Calculated properties

crystal; symmetry; system; functional; result
Zn7Si9Sb16; P-4; -; r²SCAN; bulk modulus K 53 GPa
triclinic Sc7InCr8Te8O48; P-1; -; r2SCAN+U; "maximum atomic magnetic moment μ_max 2.41 μ_B; magnetisation μ_0M 0.00 T; magnetic energy difference ΔE = E_other − E_FM (lowest-energy other order) -6 meV per magnetic atom"
tetragonal TaMo2O6; P42/mnm; non-spin-polarized; HSE06; calculated band gap 0.00 eV
orthorhombic Ti2ZnSi4; Cmcm; -; r²SCAN; bulk modulus K 130 GPa
monoclinic Y5BiTe5; Cm; -; r2SCAN+rVV10; calculated band gap 0.00 eV
orthorhombic Ba4AsBr5; Immm; neutral Br vacancy (VBr); r2SCAN+rVV10; change in total cell magnetization due to one vacancy 1 μ_B
(0001) rhombohedral BaCu4P2 surface; R-3m; -; r²SCAN; vacuum work function 3.99 eV
rhombohedral MgZrO3; R-3; -; HSE06; volume per atom 11.6 Å^3/atom
(2 0 -1) monoclinic RbAu2Sb2 surface; C2/m; -; r2SCAN+rVV10; surface energy per unit area 0.42 J/m²
ZrMnFe; Cmcm; -; r²SCAN; bulk modulus K 105 GPa
tetragonal KMgAs; P4/nmm; -; G0W0@r2SCAN (with r2SCAN's spin-orbit coupling added); "calculated smallest direct gap from G0W0 with spin-orbit coupling 2.38 eV; lowest direct bandgap relative to the fundamental bandgap (one-shot GW with spin-orbit interaction) 0.04 eV"
orthorhombic PbIn4Te7; Pmn21; -; r²SCAN; "crystal density 5.47 g/cc; decomposition energy (negative if stable) 18 meV atom⁻¹; cohesive energy (E_coh) 2.81 eV per atom"